| compound | symmetry | system | functional | displacement Δz from the ideal bulk site along the outward normal of the vicinal surface [Å] | average relative bond-length change Δd/d_bulk [%] | centre of the occupied d band (εd − EF) [eV] |
|---|---|---|---|---|---|---|
| Ru | P6_3/mmc, #194 | open step edge parallel to [1-100] between (0001) terraces, average over 6-fold coordinated Ru atoms (neighbors within 3.15 Å) and both alternating single-layer steps on the unreconstructed stepped (1 1 -2 14) surface with 9.4 Å wide terraces | PBEsol | -0.16 | -3.2 | -2.46 |